Calculated properties

At the RPBE on r²SCAN geometries level, dissolved Ga in Ni2Si [Pnma] (rich limits set by the pure elements or spontaneous vacancies, ignoring other compounds) (remark: the same calculation in r2SCAN missed its lab check) shows an equilibrium activation energy for diffusion by the Ni vacancy mechanism, relative to its most stable site (Ni-rich limit) of 4.64 eV and an equilibrium activation energy for diffusion by the Ni vacancy mechanism, relative to its most stable site (Si-rich limit) of 1.56 eV.